DFT results

We ran HSE06 ΔSCF on r2SCAN+rVV10 geometries on a Sn atom (in C4H13N2OSn; bonded to 2 N and O, and to 2 O of the surface) of the adsorbed product of the step O-Sn(NMe2)3* + H2O → O-Sn(NMe2)2(OH)* + HNMe2 (earlier: Sn(NMe2)4 binds at O-H and loses NMe2 as HNMe2) on hydroxylated (0001) slab of wurtzite ZnO (bridging OH: 5.6 nm⁻²) (θ = 0.92 nm⁻²) (remark: its lab check passed, but had no case like this; the slab has an unscreened polarization field; the slab's own field lowers the top's lines by roughly 0.2 eV against the substrate's; its calibration, in a metal, may not carry over; the product may have lower forms) and found that its Sn 3d5/2 core-level binding energy (CLBE, from the surface's pre-adsorption vacuum level, aligned to one measured peak) is 489.38 eV.
When a Sn atom (in C6H18N3Sn; bonded to 3 N, and to O of the surface) of the adsorbed product of the step O-H* + Sn(NMe2)4 → O-Sn(NMe2)3* + HNMe2 on hydroxyl-terminated bixbyite In2O3(111) with 3.4 bridging OH groups per square nanometer (θ = 0.56 nm⁻²) is calculated with r2SCAN ΔSCF on r2SCAN+rVV10 geometries (remark: its lab check passed, but had no case like this; its calibration, in a metal, may not carry over; the product may have lower forms), the Sn 3d5/2 core-level binding energy (CLBE, from the surface's pre-adsorption vacuum level, aligned to one measured peak) is 491.03 eV.
We ran HSE06 ΔSCF on r2SCAN+rVV10 geometries on a Sn atom (in C6H18N3Sn; bonded to 3 N, and to N of the surface) of the adsorbed product of the step N-H* + Sn(NMe2)4 → N-Sn(NMe2)3* + HNMe2 on SiO2(101) (α-cristobalite, 4.9 NH2 nm⁻²) (θ = 0.61 nm⁻²) (remark: its lab check passed, but had no case like this; one of several forms of this termination; the surface is metastable, as it has a lower form; its calibration, in a metal, may not carry over; the product may have lower forms) and found that its Sn 3d5/2 core-level binding energy (CLBE, from the surface's pre-adsorption vacuum level, aligned to one measured peak) is 490.83 eV.
We ran PBEsol ΔSCF on r2SCAN+rVV10 geometries on a Sn atom (bonded to 3 Cl, and to 2 O of the surface) of intact adsorbed SnCl4 on pristine (0001) facet of α-phase Al2O3 (θ = 0.73 nm⁻²) (remark: its lab check passed, but had no case like this; partly dissociated, with a bond stretched by over 18%; its calibration, in a metal, may not carry over; at best metastable, as a reacted form is lower; less sure, as electrons probably drifted into a level that the hole pulls down) and found that its Sn 3d5/2 core-level binding energy (CLBE, from the surface's pre-adsorption vacuum level, aligned to one measured peak) is 492.39 eV.